Calculated properties

The reaction B-O + H2 → B-H + H-O of one molecule with one B-O bond in boron-doped amorphous silica (4 B per 15 Si, Si30B8O72 supercell) (at one 1.37 Å bond picked for a low transition state, with the attacked B bonded to 3 O, and the leaving O to 1 B and 1 Si at an angle of 125° to the bond) was studied in rev-vdW-DF2 on r2SCAN+rVV10 geometries (remark: barely checked against measurements; the glass is a bond-switching model; probably about 0.2 eV too low, to judge by coupled cluster on molecules; the attacked bond doesn't fully break), where its reaction barrier measured from the free molecule and the empty glass equals 1.81 eV and its activation energy relative to the molecule's lowest-energy state next to the bond equals 1.88 eV.

A Zn atom (bonded to 4 O; 2.42 Å from the defect) at interstitial H (charge -1; as a hydroxyl; nearest metals Zn at 2.4 Å, Ga at 2.4 Å, Ga at 2.6 Å, Ga at 2.8 Å and Zn at 3.1 Å) in non-crystalline In–Ga–Zn oxide with [In]:[Ga]:[Zn] = 1:3:6 was studied in LAK on r2SCAN geometries (remark: such values missed their lab check; a learned potential made the glass; metals trap two of the electrons, and in HSE06 such forms are almost never as stable as charge +1; the sign means little, as η is near 1), where its ⁶⁷Zn NMR quadrupolar coupling parameter C_Q equals 19.4 MHz.

polar orthorhombic (Pca21) HfO2 with Ce on 12.5% of the cation sites ((111) film at 0% biaxial strain, one quasi-random Hf28Ce4O64 cell, uniform polarization reversal with the polar and spacer layers swapping roles) was studied in r2SCAN+rVV10, where its mean anion displacement relative to the cations equals 0.537 angstrom and its effective anion charge averaged over the switching path equals -1.93 e.

MgZnO2 in space group Pmc2₁ doped to 2.6×10²¹ cm⁻³ with Sb on the Mg sublattice (12.5% of sites) (ordered alloy, periodic array of neutral dopants, at the undoped r2SCAN lattice, site symmetry m, no spin-orbit coupling) was studied in LAK on r2SCAN geometries (remark: not checked against measurements; the host is distorted throughout the cell; another form is close in energy, and other methods may prefer it), where its theoretical E − E_VBM of the second-lowest majority-spin impurity band in the gap, band average equals 2.96 eV, its theoretical E − E_V at the bottom of the second-lowest majority-spin in-gap impurity band equals 2.89 eV, its theoretical upper band edge of the second-lowest majority-spin defect band in the gap, relative to the valence band top equals 3.03 eV, its occupation of the second majority-spin in-gap impurity band counted up from the lowest equals 100 %, its share on Sb of the second-lowest majority-spin impurity band in the gap equals 51 % and its 2nd-lowest majority-spin in-gap IB weight on Sb's neighbors equals 29 %.

A complex of C on the B site and Al on the B site in h-BN (P6_3/mmc, hexagonal) (at the measured lattice, charge 0, spin 1/2, about C1 symmetry, nucleus: N with 1 C at 1.40 Å and 2 B at 1.43 to 1.46 Å, 1.4 Å from the atom with the most spin) was studied in HSE06, where its ¹⁴N principal hyperfine coupling constant (smallest in magnitude) equals 0.90 MHz, its ¹⁴N principal hyperfine coupling constant (middle by magnitude) equals -3.78 MHz, its largest-magnitude principal component of the nitrogen-14 hyperfine interaction equals -3.83 MHz and its core-polarization contribution to the ¹⁴N isotropic hyperfine coupling constant equals -0.38 MHz.

magnesium-doped HfO2 in the polar Pca2_1 phase, Mg on 6.25% of cation sites with compensating V_O on 3.12% of O sites ((001) film at -2% biaxial strain, one quasi-random Hf30Mg2O62 cell) was studied in r2SCAN+rVV10, where its theoretical density equals 10.319 g/cm3 and its effective polar-mode frequency equals 311 cm^-1.

Within DD-PBE0 on HSE06 geometries, Fe on Ga's site next to Li on Ga's site in wurtzite GaN (P63mc) (charge -1, spin 3, about Cs symmetry, nucleus: Fe with 4 N at 1.88 to 2.00 Å, part of the defect and with the most spin) (remark: a state with opposed spins is lower; not HSE06's ground state) is found to have a site spin magnetisation (Voronoi-cell integration) of 4.042 electrons.

Within r2SCAN on HSE06 geometries, Mg on Si's site next to Ti on Si's site in 4H-SiC (P63mc) (4H polytype, charge -1, spin 1/2, on the quasi-cubic site of Si and the quasi-cubic site of Si, about C1 symmetry, nucleus: C with 4 Si at 1.88 to 1.90 Å, 2.88 Å from the atom with the most spin) is found to have a site spin magnetisation (Voronoi-cell integration) of 0.056 electrons.

Within rev-vdW-DF2, the band of the Ge-N stretch of N bonded to two C and Ge (mixed with the skeletal bend at N bonded to two C and Ge; the higher in wavenumber of 2 such; one mode per cell) at the reacting site after the step Ge-H* + Hf(NEtMe)4 → Ge-NEtMe* + HfH(NEtMe)3 on (2×1)-reconstructed Ge(100) surface with each dimer atom capped by a single H (1.3 nm² cell) (remark: the product may have lower forms) is found to have an average length of the stretching bonds of 1.871 angstrom.

gaseous MoCl(OH) (name: chloro(hydroxo)molybdenum) was studied in binary-encounter-Bethe (BEB) theory on G0W0 levels//ωB97X-D3(BJ) (remark: not checked against measurements), where its peak electron-impact total ionization cross section (TICS) equals 11.5 Å² and its peak position of the electron-impact ionization cross section equals 72 eV.

Within PBE0-D3(BJ)//ωB97X-D3(BJ), the gas-phase dissociative electron attachment e⁻ + Zr(SiH3)(NMe2)3 → Zr(SiH3)(NMe2)2⁻ + NMe2 (remark: not checked against measurements) is found to have a thermochemical threshold at 0 K of 3.27 eV.

Within HSE06, substitutional Ag in cubic C (Fd-3m, cubic) (net spin 2 μB at charge +1 and 3 μB at charge 0) (remark: the spin is unsure; such values missed their lab check) is found to have a structural relaxation energy of the q = +1 state from the atomic positions of the q = 0 state of 0.16 eV, a Huang–Rhys factor in charge state +1, starting from the geometry of charge state 0 of 4.5, an effective phonon frequency ħΩ for charge state +1 in the +1/0 configuration coordinate diagram of 36 meV, a structural relaxation energy of the q = 0 state from the atomic positions of the q = +1 state of 0.15 eV, a Huang–Rhys factor in charge state 0, starting from the geometry of charge state +1 of 4.4 and an effective phonon frequency ħΩ for charge state 0 in the +1/0 configuration coordinate diagram of 34 meV.